DFT results

When oxygen vacancy near the a-SiO2/a-InGaZnO4 interface (layer: amorphous InGaZnO4, distance from interface 2: 4.3 Å, bonded atoms: 4 Zn) is calculated with r²SCAN (remark: one site in one model; one charge is only metastable; the glass itself may hold the carrier; a nearby site is lower; a lower state of another sort isn't counted; includes a wider rearrangement of the stack; not converged with the cell's size; a lower structure may be missing; the same calculation in HSE06 missed its lab check), the (+2/0) charge transition level above the a-InGaZnO4 VBM is 1.74 eV.